crystal  symmetry  method  remark  net magnetization [μB/atom]
O₂₄TiV₁₅  P1, no. 1  r²SCAN+U  the magnetic order is undecided  0.12
LaMn₂P₂  I4/mmm, no. 139  r2SCAN  -  0.00
Mg₃MoN₄  Pmn2₁, no. 31  r2SCAN  -  0.00
AlGeNi₆  P4/mmm, no. 123  r2SCAN  -  0.16
Li₉Ru₁₈Sc₂₆  P4mm, no. 99  MS2  -  0.00
NdNiP₂  Pnma, no. 62  r2SCAN  4f moments left out  0.00
B₃O₆Sb  C2, no. 5  r2SCAN  -  0.00
Ag2AlBS4  I-4  HSE06  -  0.00
AgAl₂CuS₄  I4̄2m, no. 121  r2SCAN  -  0.00
SrZrGe2O7  P21/c  r2SCAN  -  0.00
Br₃Li₁₃N₁₀P₄  Fm3̄m, no. 225  HSE06  -  0.00
α-CuNb₂O₆  -  HSE06  -  0.00
K₂O₇Ti₃  P2₁/m, no. 11  r2SCAN  -  0.00
LiI·H2O  Pmma  r²SCAN+rVV10  -  0.00
Mg₇NbPr₂₄  P4/mmm, no. 123  r2SCAN  4f moments left out; the magnetic order is undecided  0.00
HoSBr  Pmmn  optB86b-vdW  4f moments left out  0.00
Al₂Te₄Zn  I4̄, no. 82  r²SCAN+rVV10  -  0.00
O₁₁P₂SrTa₂  R3̄m, no. 166  r2SCAN  -  0.00
Bi₂CaSe₄  R3̄m, no. 166  r²SCAN+rVV10  -  0.00
CuZn7In16O32  P-43m  r²SCANh  the magnetic order is undecided  0.02
MoO₄Ta  Cmmm, no. 65  r²SCAN+U  -  0.00
Bi₁₅Nb₁₆O₆₄Sc  P1, no. 1  r2SCAN  -  0.00
YCrB4-type AlB₄Yb  -  PBEsol  -  0.00
CuInMo2O8  C2/c  r2SCAN  -  0.00
Sc2TlP  P63/mmc  r²SCAN+rVV10  -  0.00
NaO₆SrWY  P2₁, no. 4  r2SCAN  -  0.00
Li₂O₇Si₃  Pbcm, no. 57  r2SCAN  -  0.00
Ga₅PtTm  P4/mmm, no. 123  r2SCAN  4f moments left out  0.00
wurtzite-kesterite Cu₂GeS₄Zn  -  r²SCAN+rVV10  -  0.00
BaNa₂O₇Ta₂  I4/mmm, no. 139  r2SCAN  -  0.00
Zr3Ag4Zn2  Cccm  r2SCAN  -  0.00
BLiO₃Zn  Cc, no. 9  HSE06  -  0.00